With PBE0, we obtain for ScAlO3 perovskite (space group Pnma) a calculated smallest direct band-gap energy E_g,dir of 7.54 eV.
Calculations on lanthanum phosphate (space group P21/c) with LAK yield a bulk modulus B of 116 GPa. Experimentally, it has a bulk modulus of 99 GPa (monazite).